First-principles data

Formula & Symmetry & Case & Theory & Remark & Result \\
\hline
bare (0001)-oriented β-Si3N4 surface & - & surface Si atom (bonded to 3 N, and to O of the adsorbate; 1.6 Å below the adsorbate-free surface's top heavy atom) beside adsorbed atomic O, adsorbate coverage of 0.67 per nm² & r2SCAN+rVV10 & the surface is metastable, as it has a lower form; a bond of the surface opens & shortest bond length Si-N 1.72 Å; longest bond length Si-N 1.77 Å; bond length Si-O (to the adsorbate) 1.67 Å \\
alpha-quartz SiO2 & P3221, trigonal & N_i center, μ_tot(q = +1) = 0 μB, μ_tot(q = 0) = 1 μB & r²SCAN & this method missed its lab check & transition level above valence band (+1/0) 1.44 eV; transition level below conduction band (+1/0) 5.16 eV \\
AlSb & F-43m & Ga on Al's site at the intrinsic stacking fault on (111), charge 0, relative to its site in the bulk & HSE06 on r2SCAN geometries (VASP) & not checked against measurements & site energy (0.5 Å from the fault's middle towards the cation face, in hexagonal stacking) 0.007 eV; site energy (3.1 Å from the fault's middle towards the anion face, in hexagonal stacking) 0.004 eV \\
MeCHO adsorbed on bare Ru(0001) & - & adsorbed as the whole molecule, 0.99 per square nanometre & vdW-DF2 & the same calculation in r2SCAN+rVV10 missed its lab check; at best metastable, as a reacted form is lower in r2SCAN+rVV10 & adsorption energy (negative if bound) -0.41 eV \\
non-crystalline In–Ga–Zn oxide with [In]:[Ga]:[Zn] = 3:1:1 & - & In atom (bonded to 5 O and 1 H; to 6 O without the defect; 2.03 Å from the defect) at interstitial H (charge -1; as H on metal; nearest metals In at 2.0 Å, In at 2.0 Å, In at 2.8 Å, In at 2.9 Å and In at 3.0 Å) & r²SCAN & such values missed their lab check, which had only other elements; a learned potential made the glass; usually not the lowest form at this charge; includes a lasting rearrangement of the glass & quadrupole coupling C_Q of ¹¹⁵In -167 MHz; field-gradient asymmetry η 0.69 \\
a-In-Ga-O (cation ratio In:Ga = 3:1) & - & In atom (bonded to 6 O at 2.08 to 2.34 Å) (the higher in coupling of 2 such), quenched, defect-free, sample ID 4 & r2SCAN with semicore states & such values missed their lab check, which had only other elements; a learned potential made the glass & quadrupole coupling C_Q of ¹¹⁵In 166 MHz \\
wurtzite GaN with Be on 12.5% of the cation sites and compensating vacancies on 4.17% of the N sites & - & stress-free, one quasi-random Ga42Be6N46 cell, single domain & r²SCAN & not checked against measurements & elastic constant C11 331 GPa; elastic constant C12 123 GPa; elastic constant C13 89 GPa; elastic constant C33 366 GPa; elastic constant C44 88 GPa \\
OH-terminated amorphous Al2O3 (7.2 OH nm⁻²) & - & C atom (bonded to 3 H and O) of intact adsorbed SiMe3(OMe), adsorbate coverage of 0.90 per nm² & r2SCAN on r2SCAN+rVV10 geometries & one small patch, and a learned potential made the glass; the surface is metastable, as it has a lower form & Bader charge of C (ground state) 0.34 e; Bader charge of C (with the core hole, counting its charge) -0.62 e; adsorbate's gain of Bader electrons with the core hole (which overstates the charge transfer) 0.09 \\